Calculated properties

intermetallic YTiPt6 (P4/mmm) / r2SCAN meta-GGA / resistivity rise at 300 K 0.35 % per K / resistivity at 77 K 3.1 μΩ cm / resistivity of 8nm wire along best of three axes at 300 K 29 μΩ cm / current weighted mean free path at 300 K 19 nm / Drude lifetime at 300 K 23 fs / electronic thermal conductivity by Wiedemann Franz at 300 K 44 W/(m K)
scandium ruthenium germanide Sc4Ru7Ge6 (Im-3m) / r2SCAN meta-GGA / resistivity rise at 300 K 0.36 % per K / resistivity at 77 K 14 μΩ cm / resistivity of 8nm wire along best of three axes at 300 K 120 μΩ cm / current weighted mean free path at 300 K 3.1 nm / Drude lifetime at 300 K 10 fs / electronic thermal conductivity by Wiedemann Franz at 300 K 7.7 W/(m K)
hafnium copper phosphide HfCu2P2 (P-3m1) / PBEsol + spin-orbit coupling / resistivity rise at 300 K 0.38 % per K / resistivity at 77 K 2.9 μΩ cm / resistivity of 8nm wire along best of three axes at 300 K 50 μΩ cm / current weighted mean free path at 300 K 19 nm / Drude lifetime at 300 K 28 fs / electronic thermal conductivity by Wiedemann Franz at 300 K 36 W/(m K)
L10 TiGa (P4/mmm) / r2SCAN meta-GGA / resistivity rise at 300 K 0.38 % per K / resistivity at 77 K 1.8 μΩ cm / resistivity of 8nm wire along best of three axes at 300 K 18 μΩ cm / current weighted mean free path at 300 K 7.3 nm / Drude lifetime at 300 K 13 fs / electronic thermal conductivity by Wiedemann Franz at 300 K 49 W/(m K)
SrRh2Ge2 (I4/mmm) / r2SCAN meta-GGA / resistivity rise at 300 K 0.36 % per K / resistivity at 77 K 2.5 μΩ cm / resistivity of 8nm wire along best of three axes at 300 K 24 μΩ cm / current weighted mean free path at 300 K 15 nm / Drude lifetime at 300 K 19 fs / electronic thermal conductivity by Wiedemann Franz at 300 K 48 W/(m K)
CaIn (I4/mmm) / r2SCAN meta-GGA / resistivity rise at 300 K 0.35 % per K / resistivity at 77 K 5.1 μΩ cm / resistivity of 8nm wire along best of three axes at 300 K 19 μΩ cm / current weighted mean free path at 300 K 9.3 nm / Drude lifetime at 300 K 12 fs / electronic thermal conductivity by Wiedemann Franz at 300 K 29 W/(m K)
intermetallic La7Ni16 (I-42m) / r2SCAN meta-GGA / resistivity rise at 300 K 0.35 % per K / resistivity at 77 K 33 μΩ cm / resistivity of 8nm wire along best of three axes at 300 K 190 μΩ cm / current weighted mean free path at 300 K 2.4 nm / Drude lifetime at 300 K 9.2 fs / electronic thermal conductivity by Wiedemann Franz at 300 K 4.4 W/(m K)
CsCl-type HfRu / r2SCAN meta-GGA / resistivity rise at 300 K 0.37 % per K / resistivity at 77 K 0.76 μΩ cm / resistivity of 8nm wire along best of three axes at 300 K 37 μΩ cm / current weighted mean free path at 300 K 52 nm / Drude lifetime at 300 K 50 fs / electronic thermal conductivity by Wiedemann Franz at 300 K 130 W/(m K)
vanadium gold gallium carbide V4AuGaC2 (P-6m2) / r2SCAN meta-GGA / resistivity rise at 300 K 0.42 % per K / resistivity at 77 K 2.3 μΩ cm / resistivity of 8nm wire along best of three axes at 300 K 30 μΩ cm / current weighted mean free path at 300 K 6.7 nm / Drude lifetime at 300 K 18 fs / electronic thermal conductivity by Wiedemann Franz at 300 K 29 W/(m K)
erbium magnesium germanide Er2MgGe2 (P4/mbm) / r2SCAN meta-GGA / resistivity rise at 300 K 0.36 % per K / resistivity at 77 K 5.2 μΩ cm / resistivity of 8nm wire along best of three axes at 300 K 39 μΩ cm / current weighted mean free path at 300 K 11 nm / Drude lifetime at 300 K 19 fs / electronic thermal conductivity by Wiedemann Franz at 300 K 23 W/(m K)
yttrium nickel germanide YNi6Ge4 (P-6m2) / r2SCAN meta-GGA / resistivity rise at 300 K 0.37 % per K / resistivity at 77 K 5.5 μΩ cm / resistivity of 8nm wire along best of three axes at 300 K 38 μΩ cm / current weighted mean free path at 300 K 6.4 nm / Drude lifetime at 300 K 14 fs / electronic thermal conductivity by Wiedemann Franz at 300 K 20 W/(m K)
ZrGe (Pnma) / r2SCAN meta-GGA / resistivity rise at 300 K 0.37 % per K / resistivity at 77 K 3.6 μΩ cm / resistivity of 8nm wire along best of three axes at 300 K 72 μΩ cm / current weighted mean free path at 300 K 18 nm / Drude lifetime at 300 K 32 fs / electronic thermal conductivity by Wiedemann Franz at 300 K 27 W/(m K)
yttrium zinc telluride Y4ZnTe3 (Cmmm) / r2SCAN meta-GGA / resistivity rise at 300 K 0.35 % per K / resistivity at 77 K 7.6 μΩ cm / resistivity of 8nm wire along best of three axes at 300 K 66 μΩ cm / current weighted mean free path at 300 K 11 nm / Drude lifetime at 300 K 20 fs / electronic thermal conductivity by Wiedemann Franz at 300 K 18 W/(m K)
SrAu2Ga2 (P4/nmm) / PBEsol + spin-orbit coupling / resistivity rise at 300 K 0.34 % per K / resistivity at 77 K 7.9 μΩ cm / resistivity of 8nm wire along best of three axes at 300 K 38 μΩ cm / current weighted mean free path at 300 K 4.3 nm / Drude lifetime at 300 K 6.1 fs / electronic thermal conductivity by Wiedemann Franz at 300 K 21 W/(m K)
niobium gallium tin carbide Nb4GaSnC2 (P-6m2) / PBEsol + spin-orbit coupling / resistivity rise at 300 K 0.40 % per K / resistivity at 77 K 2.8 μΩ cm / resistivity of 8nm wire along best of three axes at 300 K 25 μΩ cm / current weighted mean free path at 300 K 6.0 nm / Drude lifetime at 300 K 9.7 fs / electronic thermal conductivity by Wiedemann Franz at 300 K 32 W/(m K)
intermetallic Y2Pt2In (P4/mbm) / r2SCAN meta-GGA / resistivity rise at 300 K 0.34 % per K / resistivity at 77 K 7.1 μΩ cm / resistivity of 8nm wire along best of three axes at 300 K 41 μΩ cm / current weighted mean free path at 300 K 5.0 nm / Drude lifetime at 300 K 7.6 fs / electronic thermal conductivity by Wiedemann Franz at 300 K 21 W/(m K)
lanthanum rhodium aluminum silicide LaRhAl4Si2 (P4/mmm) / r2SCAN meta-GGA / resistivity rise at 300 K 0.38 % per K / resistivity at 77 K 4.6 μΩ cm / resistivity of 8nm wire along best of three axes at 300 K 51 μΩ cm / current weighted mean free path at 300 K 7.1 nm / Drude lifetime at 300 K 9.8 fs / electronic thermal conductivity by Wiedemann Franz at 300 K 21 W/(m K)
titanium tantalum boride TiTaB2 (Amm2) / r2SCAN meta-GGA / resistivity rise at 300 K 0.48 % per K / resistivity at 77 K 0.79 μΩ cm / resistivity of 8nm wire along best of three axes at 300 K 13 μΩ cm / current weighted mean free path at 300 K 9.9 nm / Drude lifetime at 300 K 17 fs / electronic thermal conductivity by Wiedemann Franz at 300 K 62 W/(m K)
Li5Tl2 (R-3m) / r2SCAN meta-GGA / resistivity rise at 300 K 0.36 % per K / resistivity at 77 K 3.6 μΩ cm / resistivity of 8nm wire along best of three axes at 300 K 33 μΩ cm / current weighted mean free path at 300 K 7.0 nm / Drude lifetime at 300 K 7.4 fs / electronic thermal conductivity by Wiedemann Franz at 300 K 37 W/(m K)
D019 Ti3Ga (P63/mmc) / r2SCAN meta-GGA / resistivity rise at 300 K 0.38 % per K / resistivity at 77 K 5.6 μΩ cm / resistivity of 8nm wire along best of three axes at 300 K 39 μΩ cm / current weighted mean free path at 300 K 5.0 nm / Drude lifetime at 300 K 15 fs / electronic thermal conductivity by Wiedemann Franz at 300 K 14 W/(m K)
intermetallic Sc4RhPd3 (P4/mmm) / r2SCAN meta-GGA / resistivity rise at 300 K 0.35 % per K / resistivity at 77 K 2.3 μΩ cm / resistivity of 8nm wire along best of three axes at 300 K 16 μΩ cm / current weighted mean free path at 300 K 8.8 nm / Drude lifetime at 300 K 12 fs / electronic thermal conductivity by Wiedemann Franz at 300 K 64 W/(m K)
intermetallic TiW (Amm2) / PBEsol + spin-orbit coupling / resistivity rise at 300 K 0.37 % per K / resistivity at 77 K 4.8 μΩ cm / resistivity of 8nm wire along best of three axes at 300 K 32 μΩ cm / current weighted mean free path at 300 K 3.3 nm / Drude lifetime at 300 K 7.8 fs / electronic thermal conductivity by Wiedemann Franz at 300 K 20 W/(m K)
erbium rhodium silicide ErRh2Si2 (I4/mmm) / r2SCAN meta-GGA / resistivity rise at 300 K 0.39 % per K / resistivity at 77 K 2.4 μΩ cm / resistivity of 8nm wire along best of three axes at 300 K 23 μΩ cm / current weighted mean free path at 300 K 9.6 nm / Drude lifetime at 300 K 14 fs / electronic thermal conductivity by Wiedemann Franz at 300 K 40 W/(m K)
CuBe2 (Fd-3m) / r2SCAN meta-GGA / resistivity rise at 300 K 0.48 % per K / resistivity at 77 K 0.31 μΩ cm / resistivity of 8nm wire along best of three axes at 300 K 23 μΩ cm / current weighted mean free path at 300 K 30 nm / Drude lifetime at 300 K 30 fs / electronic thermal conductivity by Wiedemann Franz at 300 K 150 W/(m K)
PrOs2Si2 (I4/mmm) / r2SCAN meta-GGA / resistivity rise at 300 K 0.37 % per K / resistivity at 77 K 2.4 μΩ cm / resistivity of 8nm wire along best of three axes at 300 K 20 μΩ cm / current weighted mean free path at 300 K 9.0 nm / Drude lifetime at 300 K 14 fs / electronic thermal conductivity by Wiedemann Franz at 300 K 47 W/(m K)
intermetallic TbOsGa3 (Pm-3m) / r2SCAN meta-GGA / resistivity rise at 300 K 0.35 % per K / resistivity at 77 K 8.7 μΩ cm / resistivity of 8nm wire along best of three axes at 300 K 78 μΩ cm / current weighted mean free path at 300 K 5.4 nm / Drude lifetime at 300 K 8.4 fs / electronic thermal conductivity by Wiedemann Franz at 300 K 16 W/(m K)
zirconium nickel arsenide Zr2NiAs (P2_1/m) / r2SCAN meta-GGA / resistivity rise at 300 K 0.36 % per K / resistivity at 77 K 7.4 μΩ cm / resistivity of 8nm wire along best of three axes at 300 K 35 μΩ cm / current weighted mean free path at 300 K 4.2 nm / Drude lifetime at 300 K 11 fs / electronic thermal conductivity by Wiedemann Franz at 300 K 15 W/(m K)
intermetallic CaLaSn2 (Amm2) / r2SCAN meta-GGA / resistivity rise at 300 K 0.35 % per K / resistivity at 77 K 17 μΩ cm / resistivity of 8nm wire along best of three axes at 300 K 54 μΩ cm / current weighted mean free path at 300 K 3.7 nm / Drude lifetime at 300 K 9.3 fs / electronic thermal conductivity by Wiedemann Franz at 300 K 8.3 W/(m K)
zirconium rhodium silicide ZrRhSi (Pnma) / r2SCAN meta-GGA / resistivity rise at 300 K 0.37 % per K / resistivity at 77 K 11 μΩ cm / resistivity of 8nm wire along best of three axes at 300 K 75 μΩ cm / current weighted mean free path at 300 K 2.4 nm / Drude lifetime at 300 K 7.1 fs / electronic thermal conductivity by Wiedemann Franz at 300 K 9.9 W/(m K)
zirconium copper germanide ZrCuGe2 (P4/nmm) / r2SCAN meta-GGA / resistivity rise at 300 K 0.37 % per K / resistivity at 77 K 3.2 μΩ cm / resistivity of 8nm wire along best of three axes at 300 K 36 μΩ cm / current weighted mean free path at 300 K 6.7 nm / Drude lifetime at 300 K 9.6 fs / electronic thermal conductivity by Wiedemann Franz at 300 K 31 W/(m K)
intermetallic MgTa3Ru4 (I4/mmm) / PBEsol + spin-orbit coupling / resistivity rise at 300 K 0.36 % per K / resistivity at 77 K 6.9 μΩ cm / resistivity of 8nm wire along best of three axes at 300 K 54 μΩ cm / current weighted mean free path at 300 K 5.4 nm / Drude lifetime at 300 K 9.5 fs / electronic thermal conductivity by Wiedemann Franz at 300 K 16 W/(m K)
intermetallic TaW (Fd-3m) / r2SCAN meta-GGA / resistivity rise at 300 K 0.36 % per K / resistivity at 77 K 1.1 μΩ cm / resistivity of 8nm wire along best of three axes at 300 K 16 μΩ cm / current weighted mean free path at 300 K 10 nm / Drude lifetime at 300 K 11 fs / electronic thermal conductivity by Wiedemann Franz at 300 K 100 W/(m K)